Simulation summary

a shorted capacitor of polar (Pca21) Hf0.5Zr0.5O2 (001) between Ti-ended TiN(111) electrodes (8 cation planes thick, ordered alloy, rock-salt TiN strained to fit the film, abrupt single-domain model, polarization counted from cubic fluorite, with 1/2 O removed for each outermost cation at its top interface, polarized away from the top interface, at the interface that the polarization points away from) was studied in r²SCAN+rVV10 (remark: not checked against measurements; the film became distorted at an interface), where its areal density of contacts between hafnium in the film and titanium in the electrode equals 13.9 per nm², its smallest interatomic separation between film-side Hf and electrode-side Ti equals 2.92 Å and its mean contact distance d(Hf_film–Ti_electrode) equals 3.40 Å.